r2SCAN gives HfO2 (Pbcn, SG 60) (in-plane lattice fixed to the polar phase's (001) plane at -1% biaxial strain, most stable orientation of this phase) (remark: not checked against measurements) a shortest edge of the pseudocubic cell of 4.980 Å, a middle edge of the pseudocubic cell of 5.194 Å and a longest edge of the pseudocubic cell of 5.692 Å.
r²SCAN+rVV10 predicts that Lu/Ta co-substituted ZrO2 (monoclinic, P21/c) with cation fractions of 3.12% and 3.12%, respectively (0 GPa, Zr30LuTaO64 quasirandom supercell, single configuration) (remark: not checked against measurements) has a shortest edge of the pseudocubic cell of 5.127 Å, a middle edge of the pseudocubic cell of 5.231 Å and a longest edge of the pseudocubic cell of 5.286 Å.
r2SCAN gives tetragonal (P42/nmc) Hf0.5Zr0.5O2 with Gd on 6.25% of the cation sites and compensating vacancies on 1.56% of the O sites (clamped to the polar phase's (111) plane at +3% biaxial strain, in its own lowest orientation, one quasi-random Hf15Zr15Gd2O63 cell) (remark: not checked against measurements; the tetragonal cell is distorted, and is tetragonal only on average) a shortest edge of the pseudocubic cell of 5.155 Å, a middle edge of the pseudocubic cell of 5.186 Å and a longest edge of the pseudocubic cell of 5.241 Å.
PBEsol predicts that t-Hf0.5Zr0.5O2 (space group P42/nmc) with 12.5% V on the cation sublattice and 3.12% compensating cation vacancies per cation site (0 GPa, Zr14Hf13V4O64 quasirandom supercell, single configuration) (remark: not checked against measurements; the tetragonal cell is distorted, and is tetragonal only on average) has a shortest edge of the pseudocubic cell of 5.042 Å, a middle edge of the pseudocubic cell of 5.048 Å and a longest edge of the pseudocubic cell of 5.238 Å.
PBEsol gives tetragonal (P42/nmc) Hf0.5Zr0.5O2 with Al on 12.5% of the cation sites and W on 6.25% of the cation sites (stress-free, one quasi-random Hf13Zr13Al4W2O64 cell) (remark: not checked against measurements; the tetragonal cell is distorted, and is tetragonal only on average) a shortest edge of the pseudocubic cell of 5.021 Å, a middle edge of the pseudocubic cell of 5.033 Å and a longest edge of the pseudocubic cell of 5.205 Å.
HSE06 predicts that monoclinic (P21/c) HfO2 with Y on 6.25% of the cation sites, Si on 3.12% of the cation sites and compensating vacancies on 1.56% of the O sites (stress-free, one quasi-random Hf29Y2SiO63 cell) (remark: not checked against measurements) has a shortest edge of the pseudocubic cell of 5.151 Å, a middle edge of the pseudocubic cell of 5.172 Å and a longest edge of the pseudocubic cell of 5.334 Å.
r2SCAN predicts that monoclinic ZrO2 (P21/c) (in-plane lattice fixed to the polar phase's (001) plane at -3% biaxial strain, most stable orientation of this phase) (remark: not checked against measurements) has a shortest edge of the pseudocubic cell of 4.920 Å, a middle edge of the pseudocubic cell of 5.127 Å and a longest edge of the pseudocubic cell of 5.446 Å.
r2SCAN predicts that antipolar orthorhombic (Pbca) Hf0.5Zr0.5O2 with Pb on 6.25% of the cation sites and compensating vacancies on 3.12% of the O sites (stress-free, one quasi-random Hf15Zr15Pb2O62 cell) (remark: not checked against measurements) has a shortest edge of the pseudocubic cell of 5.015 Å, a middle edge of the pseudocubic cell of 5.122 Å and a longest edge of the pseudocubic cell of 5.279 Å.
r²SCAN+rVV10 gives antipolar o-HfO2 (Pbca) containing 12.5 cation% Si in successively filled adjacent cation layers perpendicular to [010] of the polar phase (Hf28Si4O64 supercell, cell shape and volume relaxed to zero stress) (remark: not checked against measurements) a shortest edge of the pseudocubic cell of 4.939 Å, a middle edge of the pseudocubic cell of 5.050 Å and a longest edge of the pseudocubic cell of 5.163 Å.
LDA predicts that antipolar orthorhombic (Pbca) ZrO2 with Sn on 3.12% of the cation sites and uncompensated vacancies on 1.56% of the O sites (stress-free, one quasi-random Zr31SnO63 cell) (remark: not checked against measurements) has a shortest edge of the pseudocubic cell of 4.976 Å, a middle edge of the pseudocubic cell of 5.043 Å and a longest edge of the pseudocubic cell of 5.218 Å.
PBEsol gives tetragonal P42/nmc ZrO2 with Y substituting 6.25% of the cation sites and charge-compensating vacancies on 1.56% of the O sites (+2% biaxial strain relative to the polar phase's (001) plane, lowest-energy orientation for this phase, one Zr30Y2O63 SQS cell) (remark: not checked against measurements; the tetragonal cell is distorted, and is tetragonal only on average) a shortest edge of the pseudocubic cell of 5.093 Å, a middle edge of the pseudocubic cell of 5.167 Å and a longest edge of the pseudocubic cell of 5.371 Å.
r2SCAN predicts that tetragonal P42/nmc HfO2 with Mg substituting 3.12% of the cation sites and charge-compensating vacancies on 1.56% of the O sites (-2% biaxial strain relative to the polar phase's (001) plane, lowest-energy orientation for this phase, one Hf31MgO63 SQS cell) (remark: not checked against measurements; the tetragonal cell has distorted in this method) has a shortest edge of the pseudocubic cell of 4.927 Å, a middle edge of the pseudocubic cell of 5.134 Å and a longest edge of the pseudocubic cell of 5.245 Å.